Computed values

1. VNbTaN3 (P-6): optB88-vdW (remark: doubtful: it includes the strain energy of another functional's geometry) energy of formation -1.22 eV per atom
2. CdP2O6 (P-31m): SCAN+rVV10 energy of formation -2.13 eV per atom
3. Au5AgPt2 (I4/mmm): PBEsol energy of formation 0.01 eV per atom
4. CrWV2Ta2 (P4mm): LDA energy of formation -0.01 eV per atom
5. InScMgS4 (Imma): PET-OMAD-S (machine-learned potential) energy of formation -1.34 eV per atom
6. Mo3S4Se2 (Cm): vdW-DF-cx (remark: doubtful: it includes the strain energy of another functional's geometry) energy of formation -0.79 eV per atom
7. VTiSi (P4/nmm): optB88-vdW energy of formation -0.63 eV per atom
8. WMoTi6Ge4 (C2/m): vdW-DF3-opt2 energy of formation -0.50 eV per atom
9. Ba2Sb2O5 (P2_1/c): PBEsol energy of formation -2.10 eV per atom
10. Al3Gd2LaTe6 (P1): MACE-MPA-0 (machine-learned potential) energy of formation -0.97 eV per atom
11. ZnIrSr (P-6m2): vdW-DF energy of formation -0.41 eV per atom
12. La2MgZnN (P4/mmm): r2SCAN energy of formation -0.67 eV per atom
13. Ag3AlIn2Te6 (C2): PBEsol energy of formation -0.23 eV per atom
14. InAlS2 (P-1): LDA (remark: doubtful: it includes the strain energy of another functional's geometry) energy of formation -0.87 eV per atom
15. VTaSi2P2 (P4mm): HSE06 energy of formation -0.66 eV per atom
16. CdZn2Pt6Rh3 (C2/m): vdW-DF2 energy of formation -0.21 eV per atom